DFT results

At the r2SCAN on r2SCAN+rVV10 geometries level, an F atom (bonded to Si, and to Si of the surface; one of 2 alike) of intact adsorbed SiF4 on clean β-Si3N4(0001) slab (at a coverage of 0.67/nm²) (remark: the surface is metastable, as it has a lower form; partly dissociated, with a bond stretched by over 18%; at best metastable, as a reacted form is lower) shows a Bader effective charge of fluorine in the ground state of -0.87 e, a F Bader charge (core-hole state, incl. hole charge) of -0.09 e, a change in adsorbate Bader electron population from the ground state to the core-hole state (overestimates electron transfer) of 0.21 and a full span of initial-state F 1s XPS shifts within the set of like atoms (highest − lowest) of 0.27 eV.
According to r2SCAN on r2SCAN+rVV10 geometries, an F atom (bonded to B, and to Zn of the surface; one of 2 alike) of intact adsorbed BF3 on hydroxylated wurtzite ZnO(0001) (5.6 bridging OH/nm²) (at a coverage of 0.92/nm²) (remark: the slab has an unscreened polarization field; a bond of the surface opens) has a Bader effective charge of fluorine in the ground state of -0.85 e, a F Bader charge (core-hole state, incl. hole charge) of -0.04 e and a change in adsorbate Bader electron population from the ground state to the core-hole state (overestimates electron transfer) of 0.16.